Ga3V3N8 [Pm], +3% uniaxial strain along [001] | PBEsol | a-axis length 7.664 Å | cell length b 3.165 Å | cell parameter along the c axis 8.200 Å | density ρ 4.469 g/cm³ | mean nearest-neighbour distance 1.822 Å | shortest Ga–X distance (X in the first shell) 1.891 Å